Q: What does r²SCAN+rVV10 on rev-vdW-DF2 geometries give for an ordered monolayer of the thiol C6H6S (R-SH → RS* + ½ H2, R = phenyl) on pristine (0001) facet of Ru (molecular coverage 3.97 nm⁻², 2 per periodic cell) (remark: not checked against measurements; a ring has leant over, and binds through its carbons)?
A: The grafting energy per molecule from the vapour onto the ungrafted surface (favourable when negative) is -2.79 eV.

Task: estimate the BEEF-vdW on rev-vdW-DF2 geometries result for an ordered monolayer of the amine C12H27N (R-NH2 → RNH2*, R = dodecyl) on bare (110) surface of RuAl (molecular coverage 3.19 nm⁻², 2 per periodic cell) (remark: not checked against measurements; r2SCAN+rVV10's magnetism here may be an artefact).
Answer: grafting energy per molecule from the vapour onto the ungrafted surface (favourable when negative) -1.47 eV and substrate work function before coating 4.91 eV

Task: estimate the BEEF-vdW on rev-vdW-DF2 geometries result for an ordered monolayer of the silanetriol C6H3F5O3Si (O-H* + R-Si(OH)3 → O-Si(OH)2R* + H2O, R = pentafluorophenyl) on surface-hydroxylated alpha-Al2O3(0001) with bridged OH groups at an areal density of 15.3 nm⁻² (molecular coverage 3.41 nm⁻², 2 per periodic cell) (remark: not checked against measurements; the silanes aren't cross-linked).
Answer: grafting energy per molecule from the vapour onto the ungrafted surface (favourable when negative) 0.18 eV

Q: What does optB88-vdW on rev-vdW-DF2 geometries give for an ordered monolayer of the amine C10H6F17N (R-NH2 → RNH2*, R = 1H,1H,2H,2H-perfluorodecyl) on bare Pt(111) (3 molecules per nm², 1 per cell) (remark: not checked against measurements)?
A: The grafting energy per molecule from the vapour onto the ungrafted surface (favourable when negative) is -2.35 eV.

Task: estimate the r²SCAN+rVV10 on rev-vdW-DF2 geometries result for an ordered monolayer of the aminosilane C12H29NSi (O-H* + R-SiMe2(NMe2) → O-SiMe2R* + HNMe2, R = octyl) on 4H-polytype SiC(0001) with every topmost Si atom bearing one OH (molecular coverage 2.44 nm⁻², 1 per periodic cell) (remark: not checked against measurements; on the hexagonally stacked one of this polytype's two terraces).
Answer: grafting energy per molecule from the vapour onto the ungrafted surface (favourable when negative) -0.64 eV

Q: What does rev-vdW-DF2 give for an ordered monolayer of the alcohol C10H5F17O (R-OH → RO* + H*, R = 1H,1H,2H,2H-perfluorodecyl, H* on a surface anion) on adsorbate-free rutile-type TiO2(110) (molecular coverage 2.09 nm⁻², 2 per periodic cell) (remark: not checked against measurements; sensitive to the slab's thickness)?
A: The grafting energy per molecule from the vapour onto the ungrafted surface (favourable when negative) is -1.92 eV and the grafting energy per unit area from the vapour onto the ungrafted surface (negative = favourable) is -4.0 eV/nm².

Task: estimate the optB88-vdW on rev-vdW-DF2 geometries result for an ordered monolayer of the alcohol C8H18O (R-OH → RO* + H*, R = octyl, H* on a surface anion) on clean β-Ga2O3(010) (molecular coverage 4.37 nm⁻², 3 per periodic cell) (remark: not checked against measurements; the uncoated surface has a lower, rebuilt form).
Answer: grafting energy per molecule from the vapour onto the ungrafted surface (favourable when negative) -2.69 eV

Q: What does BEEF-vdW on rev-vdW-DF2 geometries give for an ordered monolayer of the carboxylic acid C19H38O2 (R-COOH → RCOO* + H*, R = octadecyl, H* on a surface anion) on bare (10-10) surface of AlN (molecular coverage 4.32 nm⁻², 2 per periodic cell) (remark: not checked against measurements)?
A: The grafting energy per molecule from the vapour onto the ungrafted surface (favourable when negative) is -5.08 eV.